First-principles data

Compound & Symmetry & Method & Distance to the next valence band [eV] \\
\hline
Bi2 Sb1 Se6 Tl3 & C2/m & r²SCAN+rVV10 & 1.00 \\
C16H14 & P21 & r²SCAN+rVV10 & 0.00 \\
C$_{10}$H$_{8}$O$_{8}$Zn & C2/c & r²SCAN+rVV10 & 0.00 \\
Cd2 S1 Se1 & P-4m2 & r²SCAN+rVV10 & 0.00 \\
Cs2 F6 Na1 Tl1 & Fm-3m & r2SCAN & 0.00 \\
Cl9 Mg2 Rb3 Sn1 & P-3m1 & r²SCAN+rVV10 & 1.35 \\
Ca2 S3 Sr1 & Immm & r2SCAN & 0.00 \\
(C$_{8}$H$_{6}$O$_{4}$)(C$_{4}$H$_{4}$N$_{2}$) & P-1 & r²SCAN+rVV10 & 0.43 \\
thortveitite-type calcium pyroarsenate & - & r2SCAN & 0.04 \\
Ba2TmAg5S6 & C2/m & r2SCAN & 0.33 \\
Al2(SeO4)3 & R-3 & r2SCAN & 0.00 \\
C1 Er1 F2 Tb1 & P3m1 & r2SCAN & 0.00 \\
H5 Os1 Pr1 & Cmcm & r2SCAN & 0.04 \\
C22H17N & C2 & r²SCAN+rVV10 & 1.00 \\
K4 Nb2 O1 S10 & Pca2$_{1}$ & r²SCAN+rVV10 & 0.00 \\
Y2OS2 & P21/c & r2SCAN & 0.11 \\
CsBrF2 & Pnma & r2SCAN & 0.00 \\
Sn4 Sr1 Te6 & P1 & r²SCAN+rVV10 & 0.61 \\
Ba5 Ir2 O9 & P321 & r2SCAN & 0.00 \\
yttrium gallium garnet (Y$_{3}$Ga$_{5}$O$_{12}$) & - & r2SCAN & 0.00 \\
Ba2PrInSe5 & Cmc21 & r²SCAN+rVV10 & 0.00 \\
Ag1 Ge1 La1 Te3 & P2$_{1}$/m & r²SCAN+rVV10 & 0.14 \\
Ge1 In7 O8 Rh1 & F-43m & r2SCAN & 0.00 \\
zinc-blende BePo & F-43m & r2SCAN & 0.00 \\
stannite copper zinc silicon sulfide & - & r2SCAN & 0.00 \\
K1 La1 Na1 O5 Ta1 & P4/nmm & r2SCAN & 0.00 \\
Au1 Ba1 La1 Se3 & P2$_{1}$/m & r²SCAN+rVV10 & 0.42 \\
Cl2 Cs2 I2 Sr1 & I4/mmm & r²SCAN+rVV10 & 0.00 \\
sodium trichloromercurate & Pnma & r²SCAN+rVV10 & 0.00 \\
F6 Ge1 Hg3 Se2 & P-3m1 & r²SCAN+rVV10 & 0.00 \\
Cs3Rb2TlBr6 & C2/m & r²SCAN+rVV10 & 0.63 \\
As1 Cu1 Ga2 Se2 & Cmc2$_{1}$ & r2SCAN & 0.02 \\